We ran HISS on Ni3O6Pt (space group No. 146) and found that its calculated largest spacing between adjacent energy levels near the Fermi level is 2.510 eV, its calculated occupied-unoccupied gap is 2.510 eV and its maximum spin magnetic moment on a single atom is 1.753 Bohr magnetons.
When Cd2Hg2ZnSe4S (space group Cm) is calculated with PBEsol+D3 (remark: doubtful: it includes the strain energy of another functional's geometry), the ΔH_mix relative to Cd2Hg2ZnS5 (Cm) and Cd2Hg2ZnSe5 (Cm) is 1.769 meV atom⁻¹.
When a neutral vacancy on the Rh sublattice in Au2Bi4Rh (space group No. 12) (supercell of 28 atoms) is calculated with HSEsol, the density of states within about 0.4 eV of the Fermi energy is 0.396 states/eV per atom.
When CdBiSb (space group P3m1) is calculated with PBEsol, the V/N is 28.6 Å^3/atom.